First-principles data

With r2SCAN+U, we obtain for Bi₃FeCr₂O₁₂ (C2/c) an average QTAIM charge of Bi of 2.07 e, an average QTAIM charge of Fe of 1.89 e, an average QTAIM charge of Cr of 2.21 e and an average QTAIM charge of O of -1.04 e.
Calculations on PdAgAu (I4mm) with DFT (r2SCAN) yield an average QTAIM charge of Pd of -0.05 e, an average QTAIM charge of Ag of 0.18 e and an average QTAIM charge of Au of -0.13 e.
With DFT (r2SCAN), we obtain for Nb₁₂RhPt₃ (Pmmm) an average QTAIM charge of Nb of 0.68 e, an average QTAIM charge of Rh of -1.78 e and an average QTAIM charge of Pt of -2.13 e.
Calculations on PbPdUO₆ (P3̄1c) with DFT (r2SCAN) yield an average QTAIM charge of Pb of 1.55 e, an average QTAIM charge of Pd of 1.48 e, an average QTAIM charge of U of 2.95 e and an average QTAIM charge of O of -1.00 e.
With DFT (r2SCAN), we obtain for NdFe12B6 (R-3m) an average QTAIM charge of Nd of 1.59 e, an average QTAIM charge of Fe of 0.26 e and an average QTAIM charge of B of -0.79 e.
Calculations on half-Heusler FeZrTe with DFT (r2SCAN) yield an average QTAIM charge of Fe of -0.65 e, an average QTAIM charge of Zr of 1.39 e and an average QTAIM charge of Te of -0.75 e.
Calculations on 12H-Na₂Ba₆Cr₂Ru₂O₁₇ with DFT (r2SCAN) yield an average QTAIM charge of Na of 0.88 e, an average QTAIM charge of Ba of 1.62 e, an average QTAIM charge of Cr of 2.05 e, an average QTAIM charge of Ru of 2.01 e and an average QTAIM charge of O of -1.15 e.
Calculations on Cr3O8 (Pnnm) with r2SCAN+U yield an average QTAIM charge of Cr of 2.20 e and an average QTAIM charge of O of -0.82 e.
Calculations on TiNbC2 (R-3m) with DFT (r2SCAN) yield an average QTAIM charge of Ti of 1.78 e, an average QTAIM charge of Nb of 1.88 e and an average QTAIM charge of C of -1.83 e.
Calculations on ErCr4Al8 (I4/mmm) with DFT (r2SCAN) yield an average QTAIM charge of Er of 1.51 e, an average QTAIM charge of Cr of -0.55 e and an average QTAIM charge of Al of 0.09 e.
With DFT (r2SCAN), we obtain for La₃Ni₂Cu₃ (Cmcm) an average QTAIM charge of La of 1.34 e, an average QTAIM charge of Ni of -0.85 e and an average QTAIM charge of Cu of -0.77 e.
Calculations on Ni₂TaIn (P4/mmm) with DFT (r2SCAN) yield an average QTAIM charge of Ni of -0.71 e, an average QTAIM charge of Ta of 1.24 e and an average QTAIM charge of In of 0.19 e.
Calculations on Sc₃ZrIr (C2/m) with DFT (r2SCAN) yield an average QTAIM charge of Sc of 1.21 e, an average QTAIM charge of Zr of -0.89 e and an average QTAIM charge of Ir of -2.66 e.
With DFT (r2SCAN), we obtain for BaPtCuIn₅ (Imm2) an average QTAIM charge of Ba of 1.27 e, an average QTAIM charge of Pt of -1.36 e, an average QTAIM charge of Cu of -0.52 e and an average QTAIM charge of In of 0.12 e.
Calculations on C₂₄H₂₆N₈ (P1̄) with r2SCAN+rVV10 yield an average QTAIM charge of C of 0.28 e, an average QTAIM charge of H of 0.05 e and an average QTAIM charge of N of -0.98 e.
With DFT (r2SCAN), we obtain for CaMg₉Ag₂ (I4₁/amd) an average QTAIM charge of Ca of 1.36 e and an average QTAIM charge of Ag of -4.13 e.